First-principles data

HSE06 hybrid DFT run on alpha-quartz silica [P3₂21, No. 154], C_Si-Al_Si complex, charge +1, spin 1, about C1 symmetry, nucleus: O with 1 Si at 1.66 Å, with the most spin finished: isotropic part of the ¹⁷O hyperfine tensor = -19.6 MHz, anisotropic ¹⁷O hyperfine coupling constant b (A∥ = a + 2b) = -67.5 MHz, ¹⁷O quadrupole coupling constant = -15.8 MHz, nuclear quadrupole coupling asymmetry η = 0.46, net spin within the atom's Voronoi cell = 0.929 electrons, s contribution to the site's PAW-sphere spin magnetisation = 0.012 electrons
r2SCAN meta-GGA run on a-InGaZnO₄ model prepared by cooling at 3 K/ps, Zn atom (bonded to 4 O; 3.24 Å from the defect) at an O vacancy (charge +2; the missing O was bonded to 2 In, 1 Ga and 1 Zn; nearest metals In at 2.3 Å, Zn at 2.4 Å, In at 2.4 Å, Ga at 2.7 Å and Zn at 3.2 Å) (remark: not checked against measurements; a learned potential made the glass; without the cell's charged background, about 0.2 eV higher per unit of positive charge; with the core hole its sign may differ) finished: Zn 1s XPS binding energy shift (initial-state approximation) referenced to the mean of all Zn sites in the defect-free film = -0.03 eV, Zn 1s BE shift (initial state only, same atom, defective minus pristine) = 0.15 eV
GGA-PBEsol run on polar Pca2₁ ZrO₂ containing Y on 6.25% of cation sites together with compensating O-site vacancies on 1.56% of O sites, (001)-oriented film, ε = +3% (biaxial), one Zr₃₀Y₂O₆₃ special quasirandom structure, monodomain, x1 along the long cell axis, x3 along P referenced to fluorite (remark: not checked against measurements) finished: substrate-clamped piezoelectric constant d33,f in the out-of-plane direction = -7.99 pm/V
r²SCAN+rVV10 run on clean Cu(111) surface, reaction RuO4 → RuO3* + O* at a full inhibitor layer of methanethiol (bound by MeSH → CH3S* + ½ H2; 6.1 per nm²), less one molecule per cell,, simulation cell cross-section 1.48 nm² (remark: an unconfirmed saddle; the inhibitors move aside, over an unknown barrier) finished: reacting Ru–O bond distance at the saddle point = 2.12 Å, reacting Ru–Cu bond distance at the saddle point = 2.64 Å, reacting O–Cu bond distance at the saddle point = 2.02 Å
PBE0-D3(BJ)//ωB97X-D3(BJ) run on IrS(g) + e⁻ → Ir⁻(g) + S(g) (remark: not checked against measurements) finished: thermodynamic threshold (T = 0 K) = 2.80 eV
a collision-limit estimate on ωB97M-V//PBE0-D3(BJ) run on the gas-phase reaction AgEt → Ag + Et (remark: not checked against measurements) finished: maximum possible log10 k∞ at 200 °C, k∞ in s⁻¹ = -1.0, maximum possible log10 k∞ at 300 °C, k∞ in s⁻¹ = 2.1, maximum possible log10 k∞ at 400 °C, k∞ in s⁻¹ = 4.2
detailed balance with unit sticking on RPBE//rev-vdW-DF2 run on cyclic CH₂CH₂CH₂CH₂CHCH adsorbed on the W(110) surface (remark: the same calculation in rev-vdW-DF2 missed its lab check on binding energies) finished: log₁₀ of the desorption rate coefficient in s⁻¹ at 200 °C = 12.4, log₁₀ of the desorption rate coefficient in s⁻¹ at 300 °C = 13.3, log₁₀ of the desorption rate coefficient in s⁻¹ at 400 °C = 14.0
rev-vdW-DF2//r²SCAN+rVV10 run on SiCl4 adsorbed on bare Ge(111), with adatoms and rest atoms (2×2), coverage 0.60 per nm², intact (remark: the same calculation in r2SCAN+rVV10 missed its lab check; at best metastable, as a reacted form is lower in r2SCAN+rVV10) finished: E_ads (negative for stable adsorption) = -0.44 eV